First-principles data

According to HSE06-D3(BJ)//r2SCAN+rVV10, the reaction BH3(g) → BH2* + H* (dissociative adsorption) at the two atoms of one dimer (bare Ge and bare Ge) on otherwise H-passivated Ge(001)-2×1 surface (slab model with a 2.56 nm² lateral cell) (remark: r2SCAN+rVV10 missed its lab check on barriers; other bonds change too) has an activation energy of the reverse reaction of 0.31 eV.
According to r²SCAN, near-interface oxygen vacancy in a-HfO2/a-In2O3 (1.0 Å into the amorphous HfO2 from interface 1, total charge 0, reaction: the O vacancy + H2 → 2 H on its cations) (remark: one path at one site in one model; an end point may not be fully relaxed; may include a change elsewhere in the stack; more than one step, with one saddle converged; the path dips below its end; not checked against measurements) has a reverse reaction barrier of 1.30 eV.
At the HSE06-D3(BJ)//r2SCAN+rVV10 level, the reaction SiH2CH3* + H* → SiH2* + CH4(g) (elimination from an adsorbed fragment; the group's CH3 leaves with the other site's H) at neighbouring atoms of two dimers in one row (Ge-SiH2CH3 and Ge-H) on otherwise H-covered Si(001)-2×1 (2.36 nm² cell) (remark: not checked against measurements; the path's product lies well above the lowest) shows a reverse barrier height with respect to the products in their adsorbed state of 0.55 eV.
At the HISS level, an O₂Si≡Si• centre near the SiO2/Si(001) interface, model 2 (0.9 Å into the amorphous SiO2 from interface 1, total charge -1, reaction: Si-H + H in a bond of the channel → bare Si + H2) (remark: one path at one site in one model; the bonds that change differ from those named; an end point may not be fully relaxed; more than one step, with one saddle converged; the path dips below its end; the same calculation in HSE06 missed its lab check) shows a reverse reaction barrier of 0.44 eV.
At the rev-vdW-DF2//r2SCAN+rVV10 level, the reaction SiH2Cl* → SiH2* + Cl* (decomposition of an adsorbed fragment; the group's Cl moves to a surface Si atom that is three or more bonds from its site, and its Si atom bonds to a surface Si atom that is two bonds from its site) at the two atoms of one dimer (Si-SiH2Cl and Si-Cl) on otherwise clean Si(001)-2×1, with one P atom in the nearest like top site that isn't bonded to the site (2.36 nm² cell) (remark: r2SCAN+rVV10 missed its lab check on barriers; a state with two lone dangling bonds may have a lower, spin-polarized form; its electronic state is in doubt) shows an activation energy of the reverse reaction of 0.89 eV.
At the r2SCAN+rVV10 level, the reaction O-Hf(NEtMe)3* + H2Se → O-Hf(NEtMe)2(SeH)* + HNEtMe (co-reactant's ligand exchange; following O-H* + Hf(NEtMe)4 → O-Hf(NEtMe)3* + HNEtMe; the grafted Hf is bonded to one O and one OH of the surface) on OH-terminated α-cristobalite SiO2(101), 4.9 single SiOH/nm² (slab model with a 1.63 nm² lateral cell) (remark: this method missed its lab check on barriers; a lower path may exist; other bonds change too) shows a reverse barrier height with respect to the products in their adsorbed state of 0.74 eV.
According to rev-vdW-DF2//r2SCAN+rVV10, the etch step O2(g) → O (on 1 Ir) + O (on 3 Ir) (O2 breaking its O-O bond) on (111)-oriented iridium with a clean surface (periodic surface cell, 1.02 nm² in area) (remark: not checked against measurements; its electronic state is in doubt) has an activation energy of the reverse reaction of 1.19 eV.
At the RPBE level, a Si dangling bond with mixed back-bonding (two C, one N) near nitrided-SiO2-covered 4H-SiC(11-20) (0.6 Å into the 4H-SiC from interface 1, total charge 0, reaction: Si• + HF → Si-F + H) (remark: one path at one site in one model; the products have a lower arrangement; not checked against measurements) shows a reverse reaction barrier of 0.92 eV and a ΔE_rxn of -0.25 eV.
At the r2SCAN+rVV10 level, the etch step F2(g) → 2 F (together on a further Si), with the surface's Si-Si and Si-H parted (the first reaction of F2 near the Si-Si dimer bond of (*Si)2(*SiH)SiF) on (2×1)-reconstructed Si(100) carrying one H on every dimer atom (periodic surface cell, 1.18 nm² in area) (remark: this method missed its lab check on barriers; another bond may react more easily; other bonds change too; the saddle may be that of another motion) shows an activation energy of the reverse reaction of 7.39 eV.
According to HSE06-D3(BJ)//r2SCAN+rVV10, the etch step (*N)2(*NH)Si(NH2) + HBr(g) → (*N)2(*NH)SiBr + NH3(g) (HBr replacing NH2) on β-Si3N4(0001) with 6.0 NH2 and 6.0 NH per nm² (1.50 nm² cell) (remark: r2SCAN+rVV10 missed its lab check on barriers; a higher saddle may lie on the way; the saddle covers only a later part of the step; the saddle covers only part of the step) has an energy barrier of the back reaction from the adsorbed products of 1.51 eV.
According to rev-vdW-DF2//r2SCAN+rVV10, the reaction O-H* + HfCl4 → O-HfCl3* + HCl (first ligand exchange) on hydroxylated bixbyite Y2O3(111), with 3.1 bridging OH per nm² (1.94 nm² cell) (remark: r2SCAN+rVV10 missed its lab check on barriers; a barrierless path may exist; a lower path may exist; other bonds change too; the saddle may be that of another motion) has a reverse barrier height with respect to the products in their adsorbed state of 0.10 eV and an overall activation energy, largest rise from any state to a later one, with desorption included of 1.74 eV.
At the HISS level, an N-Si2 dangling bond near the polar GaN/Si3N4 interfaces (2.4 Å into the amorphous Si3N4 from interface 2, the N face, (000-1), of GaN against Si3N4, total charge 0, reaction: N-H + H′2 → N-H′ + HH′) (remark: one path at one site in one model; an end point may not be fully relaxed; more than one step, with one saddle converged; not checked against measurements) shows a reverse reaction barrier of 1.22 eV.
At the rev-vdW-DF2//r2SCAN+rVV10 level, the etch step *Al + *NH2 + HF(g) → *Al-F + NH3(g) (HF turning NH2 into NH3) on AlN(0001), with NH2 on three in four of the top Al atoms and NH3 on the rest (1.00 nm² cell) (remark: not checked against measurements; a higher saddle may lie on the way; the polar slab has an unscreened field; the saddle covers only a later part of the step; the saddle covers only part of the step) shows an energy barrier for the back reaction from the adsorbed product complex of 1.14 eV.
According to RPBE//r2SCAN+rVV10, the etch step *NbO + *F → NbOF(g) (the Nb is an adatom, and takes F from the terrace) on Nb(110) with a terrace F density of 3.3 per nm² (periodic surface cell, 1.23 nm² in area) (remark: not checked against measurements) has an energy barrier of the back reaction from the adsorbed products of 0.49 eV.
At the HSE06 level, a •N≡Ga3 center near the interface of Al2O3 on GaN(0001) (1.0 Å into the GaN from interface 2, the N face, (000-1), of GaN against Al2O3, total charge +1, reaction: among the atoms of N-H + H on an anion, a step that breaks N-H, O-H, Al-O, Al-O and Al-O and forms N-H, O-Al and O-H) (remark: one path at one site in one model; a more direct path may be much lower; more than one step, with one saddle converged; not checked against measurements) shows a reverse reaction barrier of 1.51 eV.
At the HSE06 level, near-interface oxygen vacancy in a-ZrO2/a-SiO2 (0.3 Å into the amorphous ZrO2 from interface 1, total charge +2, reaction: H in the O vacancy + H on a nearby anion → the vacancy + H2) (remark: one path at one site in one model; not checked against measurements) shows a reverse reaction barrier of 1.59 eV.
According to RPBE//r2SCAN+rVV10, the etch step *In + *OH + HF(g) + HF(g) → *In-F + HF(g) + H2O(g) (HF turning OH into H2O, with a second HF as the proton's relay, with its F going to In) on amorphous InGaZnO4 (6.9 OH/nm²) (periodic surface cell, 1.16 nm² in area) (remark: not checked against measurements; a higher saddle may lie on the way; one patch of a glass that a learned potential made; the saddle covers only a later part of the step; the saddle covers only part of the step; the surface is metastable, as it has a lower form) has an energy barrier of the back reaction from the adsorbed products of 0.10 eV.
According to HSE06, near-interface regular oxygen atom, a-SiO2 on a-InGaZnO4 (3.1 Å into the amorphous InGaZnO4 from interface 2, total charge +1, reaction: O-H → H on another O, sought towards the channel's middle) (remark: one path at one site in one model; not checked against measurements) has a reverse reaction barrier of 0.10 eV.
According to HISS, V_O near the Si4O5N2/Si(001) interface (4.7 Å into the amorphous Si4O5N2 from interface 1, total charge +1, reaction: among the atoms of Si-H-Si, a step that breaks Si-H and forms N-H) (remark: one path at one site in one model; a more direct path may be much lower; the products have a lower arrangement; not checked against measurements) has a reverse reaction barrier of 1.21 eV.
According to HSE06, a Si dangling bond with back-bonds to two Si and one Ge near the interface between the HfO2/SiO2 bilayer and Si0.5Ge0.5(001) pseudomorphic to Si (0.6 Å into the Si0.5Ge0.5 from interface 4, the lower (001) face of Si0.5Ge0.5 against SiO2, total charge 0, reaction: Si• + H2 → Si-H + H) (remark: one path at one site in one model; the released atom ends up bonded, not free; more than one step, with one saddle converged; the products have a lower arrangement; this method missed its lab check) has a reverse reaction barrier of 0.79 eV.
At the LC-ωPBE level, an N dangling bond (backed by two Si and one Ga) near the interface of Si3N4 on the polar faces of Al0.25Ga0.75N (1.5 Å into the amorphous Si3N4 from interface 1, the metal face, (0001), of Al0.25Ga0.75N against Si3N4, total charge 0, reaction: N• + H2 → N-H + H) (remark: one path at one site in one model; the bonds that change differ from those named; the released atom ends up bonded, not free; more than one step, with one saddle converged; not checked against measurements) shows a reverse reaction barrier of 2.84 eV.
At the HSE06 level, an O vacancy near the interface of amorphous HfO2 on amorphous InGaZn4O7 (5.5 Å into the amorphous HfO2 from interface 2, total charge +2, reaction: H in the O vacancy + H on a nearby anion → the vacancy + H2) (remark: one path at one site in one model; the H2 is bound to the site; more than one step, with one saddle converged; not checked against measurements) shows a reverse reaction barrier of 0.36 eV.
At the HSE06 level, near-interface regular oxygen atom, a-HfO2 on a-In3GaZn2O8 (2.0 Å into the amorphous HfO2 from interface 1, total charge +1, reaction: O-H → H on another O, sought towards the channel's middle) (remark: one path at one site in one model; a higher saddle may be missing; more than one step, with one saddle converged; the end differs between HSE06 and r2SCAN; not checked against measurements) shows a reverse reaction barrier of 0.67 eV.
At the rev-vdW-DF2//r2SCAN+rVV10 level, the reaction MoF6 → MoF5* + F* (dissociative adsorption) on bare HfO2(-111) in the monoclinic phase (slab model with a 1.31 nm² lateral cell) (remark: r2SCAN+rVV10 missed its lab check on barriers; a further reaction gives a lower product; a higher saddle may lie on the way; a lower path may exist; the saddle covers only a later part of the step) shows an activation energy of the reverse reaction of 0.00 eV.